| compound | space group | method | result |
|---|---|---|---|
| LiPrW2O8 | P-1 | r2SCAN shifted to the HSE06 gap | refractive index at long wavelengths 2.04; electronic permittivity 4.16; refractive index at 589 nm 2.09; birefringence at long wavelengths 0.073; birefringence at 589 nm 0.081; Abbe number 31 |
| Tl3La2BiSe6 | C2/m | r2SCAN shifted to the HSE06 gap + spin-orbit coupling | refractive index at long wavelengths 3.14; electronic permittivity 9.85; refractive index at 589 nm 4.03; birefringence at long wavelengths 0.049; birefringence at 589 nm 0.057; onset of direct absorption at 1 per μm 1.72 eV |
| AuAsSe4 | P-1 | r2SCAN+rVV10 shifted to the HSE06 gap | refractive index at long wavelengths 2.99; electronic permittivity 8.93; refractive index at 589 nm 4.00; birefringence at long wavelengths 0.705; birefringence at 589 nm 1.744; onset of direct absorption at 1 per μm 1.78 eV |
| Y3BiO7 | P-1 | r2SCAN shifted to the HSE06 gap | refractive index at long wavelengths 2.05; electronic permittivity 4.18; refractive index at 589 nm 2.11; birefringence at long wavelengths 0.079; birefringence at 589 nm 0.088; Abbe number 19 |
| Li2TlAsBr6 | R-3 | r2SCAN+rVV10 shifted to the HSE06 gap | refractive index at long wavelengths 2.18; electronic permittivity 4.73; refractive index at 589 nm 2.33; birefringence at long wavelengths 0.039; birefringence at 589 nm 0.045; Abbe number 9.1 |
| BaSr2AgCl8 | P-1 | r2SCAN+rVV10 shifted to the HSE06 gap | refractive index at long wavelengths 1.86; electronic permittivity 3.46; refractive index at 589 nm 2.09; birefringence at long wavelengths 0.234; birefringence at 589 nm 0.577; onset of direct absorption at 1 per μm 1.62 eV |
| AcCuTh2N4 | Cmcm | r2SCAN shifted to the HSE06 gap | refractive index at long wavelengths 2.79; electronic permittivity 7.80; refractive index at 589 nm 3.11; birefringence at long wavelengths 0.095; birefringence at 589 nm 0.194; onset of direct absorption at 1 per μm 2.13 eV |
| K6MgS4 | P63mc | r2SCAN+rVV10 shifted to the HSE06 gap | refractive index at long wavelengths 1.81; electronic permittivity 3.28; refractive index at 589 nm 1.87; birefringence at long wavelengths 0.001; birefringence at 589 nm 0.001; Abbe number 18 |
| LiTlS2 | I-42d | r2SCAN shifted to the HSE06 gap | refractive index at long wavelengths 2.43; electronic permittivity 5.89; refractive index at 589 nm 2.77; birefringence at long wavelengths 0.006; birefringence at 589 nm 0.004; onset of direct absorption at 1 per μm 2.19 eV |
| LiMnH4P4O14 | P-1 | r2SCAN+U+rVV10 shifted to the HSE06 gap | refractive index at long wavelengths 1.62; electronic permittivity 2.61; refractive index at 589 nm 1.63; birefringence at long wavelengths 0.083; birefringence at 589 nm 0.093; Abbe number 51 |
| Sr2CuO2(CO3) | I4/m | r2SCAN shifted to the HSE06 gap | refractive index at long wavelengths 1.94; electronic permittivity 3.78; refractive index at 589 nm 2.05; birefringence at long wavelengths 0.269; birefringence at 589 nm 0.395; Abbe number 9.4 |
| Rb3Ge2Cl7 | I4/mmm | r2SCAN+rVV10 shifted to the HSE06 gap | refractive index at long wavelengths 2.13; electronic permittivity 4.52; refractive index at 589 nm 2.27; birefringence at long wavelengths 0.236; birefringence at 589 nm 0.283; onset of direct absorption at 1 per μm 1.72 eV |